Computed values

| Compound | System | Functional | Sc–O distance to the 2 nearest O neighbors [Å] | Longitudinal force constant Φ_L(Sc–O) for the 2 O atoms nearest to Sc [eV/Å²] | 3rd to 4th shortest Sc–O interatomic distance [Å] | Radial force constant per pair for the 3rd to 4th shortest Sc–O distances [eV/Å²] | 5th to 6th shortest Sc–O interatomic distance [Å] | k_stretch(Sc–O) for the 5th–6th nearest O [eV/Å²] |
|---|---|---|---|---|---|---|---|---|
| c-indium sesquioxide | Sc_In defect, C2-symmetric In site, neutral | DFT (PBEsol) | 2.09 | 3.9 | 2.13 | 3.0 | 2.20 | 1.9 |